Simulation summary

| Compound | Method | Remark | Conduction band step from YSc₀.₂₅In₀.₇₅O₃ to SrTiO₃ [eV] |
|---|---|---|---|
| YSc₀.₂₅In₀.₇₅O₃/SrTiO₃, pseudomorphic on Sr₀.₅Pb₀.₅TiO₃(001) | a dielectric-dependent hybrid+SOC | this method failed a lab check: barrier for electrons | -1.91 |